Computed values

Compound, Symmetry, Method, Static dielectric constant ε_0, observed
NaClO3, P213, GGA-PBE, 5.8, static permittivity = 5.28
Ba₃MgTa₂O₉, "P3̄m1, no. 164", r²SCAN, 27.1, "static permittivity = 24.3 (perovskite, ceramic, microwave frequency, sol-gel route)"
Li₂SO₄·H₂O, "P2₁, no. 4", r²SCAN, 5.2, "static permittivity = 10.3 (298 K, component 22)"
Ba₂EuSbO₆, "Fm3̄m, no. 225", HSE, 23.2, static permittivity = 16.3 (at 1 MHz)